Calculated properties

* SrS [Pm-3m, cubic]: AFQMC bulk modulus B0 59 GPa; vs measured: SrS (Fm-3m): bulk modulus 58 GPa
* NiAs-type BaO: r²SCAN bulk modulus B0 75 GPa; vs measured: BaO (Fm-3m): bulk modulus 74.06 GPa (298 K, isothermal)
* Pd3FeB4 [Pmm2, orthorhombic]: MACE-MPA-0 (machine-learned potential) bulk modulus B0 219 GPa
* Ni5PtFe4 [C2/m, monoclinic]: EAM (force field) bulk modulus B0 160 GPa
* Al3Co2W [P4/mmm, tetragonal]: r²SCAN bulk modulus B0 193 GPa
* ordered Ta0.5Nb0.5WCo4 [P3m1, trigonal]: PET-OMat-S (machine-learned potential) bulk modulus B0 222 GPa
* Ta2SrO6 [P4/mmm, tetragonal]: GGA-PBEsol bulk modulus B0 212 GPa
* ordered Hf0.5Zr0.5Ag4 [C2/m, monoclinic]: PET-MAD-S 1.6 (machine-learned potential) bulk modulus B0 105 GPa
* Ni5Co [P-62m, hexagonal]: MEAM (force field) bulk modulus B0 193 GPa
* ZrICl [P-1]: PET-MAD-S 1.6+D3(BJ) (machine-learned potential) bulk modulus B0 28 GPa
* Au2Cr [I4/mmm, tetragonal]: MACE-MPA-0 (machine-learned potential) bulk modulus B0 116 GPa
* Al5NiCuCo2Ru [Amm2, orthorhombic]: MACE-MPA-0 (machine-learned potential) bulk modulus B0 174 GPa
* Ca4Zn2N2AsP [Pm]: MACE-MPA-0+D3(BJ) (machine-learned potential) bulk modulus B0 71 GPa
* TaVNi2O6 [R3, rhombohedral]: SevenNet-l3i5 (machine-learned potential) bulk modulus B0 181 GPa
* RuI3 [P-31m, trigonal]: rVV10 bulk modulus B0 21 GPa
* ordered Hg0.4Zn0.6S0.4Se0.6 [Imm2, orthorhombic]: Stillinger-Weber (force field) bulk modulus B0 66 GPa
* HgAu4Hf [C2/m, monoclinic]: r²SCAN (remark: doubtful: it relaxed to a cell whose proportions differ from the given one's by over 8%) bulk modulus B0 117 GPa
* BiInTi6 [Pm-3, cubic]: r²SCAN bulk modulus B0 116 GPa
* IrCo2Mn3Si6 [C2/m, monoclinic]: HSE bulk modulus B0 261 GPa
* Mg2Y6N [Fm-3m]: PET-MAD-S 1.6 (machine-learned potential) bulk modulus B0 56 GPa
* Mg2GdAu [I4/mmm]: GGA-PBEsol bulk modulus B0 66 GPa
* ordered Sn0.5Ge0.5O2 [I41/amd, tetragonal]: PET-OMat-S+D3(BJ) (machine-learned potential) bulk modulus B0 180 GPa
* ordered ScP0.25As0.25Sb0.5 [P2/m, monoclinic]: PET-OMAD-S (machine-learned potential) bulk modulus B0 82 GPa
* Co5Hf [F-43m, cubic]: r²SCAN bulk modulus B0 183 GPa
* Sc3Co2Ag3 [P-62m]: GGA-PBEsol bulk modulus B0 108 GPa
* CuBiO2 [R-3m, rhombohedral]: MACE-MPA-0 (machine-learned potential) bulk modulus B0 84 GPa
* SnKP [P63mc, hexagonal]: DFT-LDA bulk modulus B0 35 GPa
* Y3Co3Sn [Cmcm]: MACE-MPA-0 (machine-learned potential) bulk modulus B0 80 GPa
* ordered Mg0.2Hg0.8S0.6Te0.4 [R3m, rhombohedral]: PET-OMat-S (machine-learned potential) bulk modulus B0 40 GPa
* MoSr3S6 [P21/c, monoclinic]: PET-MAD-S 1.6 (machine-learned potential) bulk modulus B0 53 GPa
* Sc2TlRbSe4 [P-6m2, hexagonal], at the lattice parameters of RbTlSc2S4: GGA-PBEsol bulk modulus B0 77 GPa
* Ga7NAs6 [R3m, rhombohedral]: PET-OMat-S (machine-learned potential) bulk modulus B0 62 GPa